Computed values

Crystal & Space group & Case & Method & Remark & Result & measured \\
\hline
Gd3O3N & I4132 & - & r2SCAN meta-GGA & - & E_form -3.02 eV/atom & - \\
trigonal Ga2Hg & P-3m1 & - & r²SCAN+rVV10 & - & current spin polarization (I_maj − I_min)/(I_maj + I_min) 0.00 %; vF (rms) 13.90 10⁵ m/s; ħω_p (minimum over directions) 8.54 eV; ρ × λ 7.9 10⁻¹⁶ Ω m²; ρλ along the best axis 7.4 10⁻¹⁶ Ω m²; ρ0λ along the worst transport axis 9.3 10⁻¹⁶ Ω m² & - \\
cubic AgTe3 & Im-3m & (321) surface plane & r²SCAN+rVV10 & - & surface energy σ 0.43 J/m² & - \\
orthorhombic Cr3LaO6 & Cmcm & - & r²SCAN+U & - & D_calc 5.11 g/cm³ & - \\
orthorhombic PtSr2As2 & Cmc21 & - & HSE06 hybrid DFT & - & computed band-gap energy 1.12 eV & - \\
monoclinic Sn2In8O15 & C2/c & (201) surface plane & r2SCAN meta-GGA & - & electron work function 4.73 eV & - \\
orthorhombic RhSbO4 & Cmmm & - & r2SCAN meta-GGA & - & E_form -1.27 eV/atom & - \\
cubic NiHfGe & F-43m & - & r2SCAN meta-GGA & - & total magnetic moment per atom 0.00 μB per atom & - \\
tetragonal CuBO2 & I-42d & - & r²SCAN+U & - & total magnetic moment per atom 0.00 μB per atom & - \\
hexagonal SnAl2Ga3KP6 & P63mc & (11-23) surface plane & r2SCAN meta-GGA & may be polar & surface energy σ 0.91 J/m² & - \\
HfTiN2 & I41/amd & spin-orbit: if heavy & Eliashberg theory (on r²SCAN's linear response, with PBEsol's spin-orbit correction) & - & r2SCAN superconducting coherence length in the clean limit, including any spin-orbit correction 32 nm; r2SCAN Fermi-surface spread of the superconducting gap Δk, including any spin-orbit correction 37 %; λ × mean-squared phonon energy from r2SCAN (SOC correction included, if any) 1082 meV² & - \\
ReB2-type ruthenium diboride & - & (10-10) surface plane & r2SCAN meta-GGA & - & electron work function 4.98 eV & - \\
Pd9Zn10 & Immm & - & r2SCAN meta-GGA & - & E_form -0.57 eV/atom & - \\
hexagonal molybdenum tetraboride & P63/mmc & (10-11) surface plane & r2SCAN meta-GGA & - & electron work function 5.08 eV & - \\
monoclinic Al3ScO6 & C2/m & - & r2SCAN meta-GGA & - & total magnetic moment per atom 0.00 μB per atom & - \\
monoclinic CoCa2TeO6 & P21/c & - & r²SCAN+U & - & E_form -2.25 eV/atom & - \\
Al2SiO5 & Cmcm & - & r2SCAN meta-GGA & - & shear modulus G 129 GPa; modulus of elasticity 327 GPa & Al2SiO5 (sillimanite, Pnma): shear modulus = 92.9 GPa, Young's modulus = 236 GPa (single crystal, isotropic average) \\
rhombohedral perovskite mercury titanate & R-3c & - & r²SCAN+rVV10 & - & D_calc 8.70 g/cm³; energy above the lowest-energy combination of other phases 51 meV per atom; cohesive energy (E_coh) 5.00 eV/atom & - \\
HgZnBe2Te4 & Pmm2 & - & r²SCAN+rVV10 & - & computed band-gap energy 1.54 eV & - \\
trigonal Mg6LuKSe2S6 & P-3m1 & temperature: 300 & Boltzmann equation in PET-MAD, on a structure that the potential relaxed and DFT didn't & - & MLIP-BTE ⟨κ_lat⟩ at 300 K 8.41 W/mK; lattice thermal conductivity along the most conductive direction at 300 K from the Boltzmann transport equation with a machine-learned potential 11.57 W/mK; lattice thermal conductivity along the least conductive direction at 300 K (BTE, machine-learned potential) 2.09 W/mK; κL anisotropy (max/min) at 300 K from the phonon BTE with an ML potential 5.54; isotopically pure mean κL at 300 K (MLIP, BTE) 8.78 W/mK; avg. phonon linewidth/frequency (300 K, BTE, ML potential) 0.90 % & - \\
triclinic ZrMg2Dy4GeO12 & P-1 & gap: G0W0 & the Bethe-Salpeter equation (on r²SCAN's bands, from G0W0's gap) & 4f levels left out & computed first bright exciton energy (based on the G0W0 gap) 6.04 eV & - \\
trigonal ordered CuTaTe0.5Se1.5 & P3m1 & - & r2SCAN meta-GGA & - & shear modulus G 49 GPa; modulus of elasticity 126 GPa & - \\
tetragonal WTaSi4 & P4/mmm & (102) surface plane & r²SCAN+rVV10 & - & surface energy σ 2.62 J/m² & - \\
tetragonal zinc germanium dinitride & P-4m2 & - & DD-r²SCANH with spin-orbit coupling & - & computed band-gap energy 2.86 eV & ZnGeN2 (Pna21): band gap = 3.3 eV (approximate value) \\
tetragonal Ir3OsBa2B4 & P-4m2 & - & r2SCAN meta-GGA & - & cell volume per atom 17.9 Å^3/atom & - \\
LiScSeS & P3m1 & temperature: 300, grain: 20 & Boltzmann equation in PET-MAD, on a structure that the potential relaxed and DFT didn't & - & average lattice thermal conductivity at 300 K for a grain size of 20 nm (BTE, machine-learning potential) 3.34 W/mK & - \\
orthorhombic CuSiB6 & Pbca & without spin polarization & HSE06 hybrid DFT & - & computed smallest valence-to-conduction band separation at the same k-point 1.97 eV; D_calc 3.68 g/cm³ & - \\
SnGeSeS & Pmc21 & temperature: 900, bands: hse06, carriers: holes, doping: 19 & perturbation theory (r²SCAN) & - & high-frequency dielectric constant used as input to AMSET 13.2 & - \\
Ga3AlSb2As2 & P-4m2 & - & HSE06 hybrid DFT & - & computed band-gap energy 0.99 eV & - \\
trigonal LaBa2As2Cl & P-3m1 & - & DFT (PBEsol) & - & shear modulus G 22 GPa; modulus of elasticity 56 GPa & - \\
trigonal Co4FeTa & P3m1 & - & r²SCAN, quasi-harmonic to first order & - & αV/3 at 300 K (r2SCAN) 7.5 ppm/°C; mean linear CTE (300–1000 K, r2SCAN) 7.9 ppm/°C; average Grüneisen parameter at 300 K (r2SCAN) 1.41; (∂P/∂T)_V at 300 K (r2SCAN) 4.50 MPa/K & - \\
orthorhombic NbAsO4 & Pna21 & - & r2SCAN meta-GGA & - & E_form -2.19 eV/atom & - \\